Calculated properties

At the detailed balance with unit sticking on rev-vdW-DF2 level, SiHF3(ads) on W(110) (remark: this method missed its lab check on binding energies; some starts fell apart, so it may be short-lived) shows a base-10 logarithm of the desorption rate constant in s⁻¹ at 200 °C of 13.3, a base-10 logarithm of the desorption rate constant in s⁻¹ at 300 °C of 13.5 and a base-10 logarithm of the desorption rate constant in s⁻¹ at 400 °C of 13.7.
According to detailed balance with unit sticking on r²SCAN+rVV10//rev-vdW-DF2, adsorbed Cl atom on Mo(110) (remark: the same calculation in rev-vdW-DF2 missed its lab check on binding energies) has a base-10 logarithm of the desorption rate constant in s⁻¹ at 200 °C of -33.6, a base-10 logarithm of the desorption rate constant in s⁻¹ at 300 °C of -25.2 and a base-10 logarithm of the desorption rate constant in s⁻¹ at 400 °C of -19.3.
At the detailed balance with unit sticking on RPBE//rev-vdW-DF2 level, CH3NCO adsorbed on Ru(10-11) (remark: the same calculation in rev-vdW-DF2 missed its lab check on binding energies) shows a base-10 logarithm of the desorption rate constant in s⁻¹ at 200 °C of 7.3, a base-10 logarithm of the desorption rate constant in s⁻¹ at 300 °C of 9.1 and a base-10 logarithm of the desorption rate constant in s⁻¹ at 400 °C of 10.4.
According to detailed balance with unit sticking on optB88-vdW//rev-vdW-DF2, Si3H8 on Si-terminated tetragonal MoSi2(112) (remark: the same calculation in rev-vdW-DF2 missed its lab check on binding energies) has a base-10 logarithm of the desorption rate constant in s⁻¹ at 200 °C of 10.1, a base-10 logarithm of the desorption rate constant in s⁻¹ at 300 °C of 11.2 and a base-10 logarithm of the desorption rate constant in s⁻¹ at 400 °C of 11.8.